First-principles data

Crystal	Space group	Theory	Remark	ΔHf [eV atom⁻¹]
Ga3AlSeS5	Cm	BEEF-vdW	doubtful: it includes the strain energy of another functional's geometry	-0.80
Sr2MgZn	P4/mmm	r2SCAN meta-GGA	-	-0.11
ZrMo3CN3	P3m1	RPA@r²SCAN	-	-0.57
Cs3KRb2Au3Br3	Cm	PET-MAD-S 1.6 (machine-learned potential)	-	-1.17
SrCuP	P-6m2	r2SCAN meta-GGA	-	-0.94
Hg2SiS4	I-4	DFT (PBEsol)	-	-0.41
TaV2W2Mo	Amm2	GAM	-	-0.04
Fe6SbSi	P4/mmm	DFT (PBEsol)	-	-0.14
RbYSnBr6	P312	vdW-DF2	doubtful: it includes the strain energy of another functional's geometry	-1.91
Rb2TaMnF6	Fm-3m	SCAN+rVV10	-	-2.62
Ti4InAlC2	P-6m2	HSE06 hybrid DFT	doubtful: it includes the strain energy of another functional's geometry	-0.83
SnBi4S7	P-3m1	r²SCAN+rVV10	-	-0.49
MnAuNi	I4mm	DFT (PBEsol)	not the ground state	0.02
VSCl	C2/m	rVV10	-	-1.23
VReS3Se	P3m1	PET-OMat-S (machine-learned potential)	doubtful: it includes the strain energy of another functional's geometry	-0.54
ZrNi2In3	P6/mmm	DFT-LDA	-	-0.07
Sc3Se2S	Cmcm	r2SCAN meta-GGA	-	-1.91
V6AlSn	Amm2	DFT-LDA	-	-0.10
HfTi2GeC4	P3m1	SevenNet-0 (machine-learned potential)	doubtful: it relaxed to a cell whose proportions differ from the given one's by over 8%	-0.10
Mg2Zn4S2TeSe3	C2	DFT (PBEsol)	-	-0.84
MoAu2	Fd-3m	HSE06 hybrid DFT	doubtful: it includes the strain energy of another functional's geometry	0.86
PtAg2Cu	Cmmm	DFT (PBEsol)	-	0.04
BiSbS2O2	Cmcm	SOGGA	-	-0.84
Sn3O4	P21/c	MACE-MPA-0 (machine-learned potential)	doubtful: it includes the strain energy of another functional's geometry	-1.59
Cd5In2S8	I-4m2	PET-OMAD-S (machine-learned potential)	-	-0.60
Ta3WMo2	P4/mmm	SCAN	-	-0.17
AgTl3As2Se2	P-4m2	r2SCAN meta-GGA	-	-0.09
In4BAs5	R3m	DFT-LDA	doubtful: it includes the strain energy of another functional's geometry	0.05
TaNb2Sb3	I41md	DFT (PBEsol)	-	-0.15
PdPtSb	F-43m	DFT (PBEsol)	-	-0.24
CsMgBeCl5	P1	HSE06 hybrid DFT	-	-1.88
Cr2Ta2C3	C2/m	HSE06 hybrid DFT	-	-0.18